Calculated properties

- trigonal LiSTeY [P3m1]: MS2 calculated energy band gap 2.05 eV